## BaRh2Sb [R-3m], (11-20) face, 9.0 Å thick film
r²SCAN+rVV10+SOC results
γ_surf: 1.19 J m-2

## CuGa2AsSe2 [Cmc21], (110) face, 11.9 Å thick film
LDA+U results
remark: doubtful: it includes the strain energy of another functional's geometry
γ_surf: 0.46 J m-2

## LaNi2BiSb [P4/nmm], (100) face, 9.1 Å thick film
MS-PBEl results
remark: doubtful: it includes the strain energy of another functional's geometry
γ_surf: 0.77 J m-2

## Ta3Ru2Al [P4/mmm], (110) face, 8.4 Å thick film
r²SCAN results
γ_surf: 2.25 J m-2

## ZrV4Ru5 [P4/mmm], (110) surface, 6.3 Å film
r²SCAN+D3(BJ) results
γ_surf: 2.99 J m-2

## Sc4IrNi2 [R-3m], (0001) surface, 14.4 Å film
HSE06 results
remark: doubtful: it includes the strain energy of another functional's geometry
γ_surf: 1.00 J m-2

## BeCd3S4 [I-42m], (100) face, 14.0 Å thick film
r²SCAN+rVV10 results
γ_surf: 1.29 J m-2

## MgW4Ir5 [P4/mmm], (110) face, 3.9 Å thick film
PET-OMAD-S (machine-learned potential) results
γ_surf: 3.12 J m-2

## MgZr3Pt2PdAl2 [Amm2], (010) face, 6.2 Å thick film
MACE-MPA-0 (machine-learned potential) results
γ_surf: 1.82 J m-2

## LaPd4Sn2 [P42/mnm], (100) surface, 12.0 Å film
r²SCAN results
remark: doubtful: it includes the strain energy of another functional's geometry
γ_surf: 1.36 J m-2

## NbCu2 [P6/mmm], (11-20) face, 6.4 Å thick film
r²SCAN+SOC results
γ_surf: 2.35 J m-2

## ceria (CeO2) [Fm-3m], (311) surface, 9.8 Å film
r²SCAN+D4 results
γ_surf: 1.77 J m-2
measured: CeO2 (Fm-3m): mean surface energy = 0.86 J/m² (surface enthalpy, hydrated surface, averaged over facets, calorimetry on nanoparticles)

## PdAu2 [R-3m], (11-20) face, 5.7 Å thick film
HSE06 results
remark: doubtful: it includes the strain energy of another functional's geometry
γ_surf: 1.22 J m-2

## KO3I [P21/m], (010) surface, 12.7 Å film
PBEsol results
γ_surf: 0.16 J m-2

## Hf3TiBi2P2 [P3m1], (11-20) surface, 5.6 Å film
r²SCAN results
γ_surf: 1.43 J m-2

## PtZn3 [Pmmn], (100) face, 6.5 Å thick film
r²SCAN+SOC results
remark: doubtful: it includes the strain energy of another functional's geometry
γ_surf: 1.11 J m-2